[AM05] monoclinic WPt2Ni2 in No. 12: density of states within about 0.2 eV of the Fermi level = 0.805 states/eV per atom
[DFT (r2SCAN)] Ti3Pd4 in I4/mmm: density of states within about 0.2 eV of the Fermi level = 0.906 states/eV per atom